First-principles data

## In2Pd2Sc (P-3m1), neutral Sc-on-In antisite, cell size N_atoms = 30
DFT-LDA results
density of states within about 0.4 eV of the Fermi level: 0.409 states/eV per atom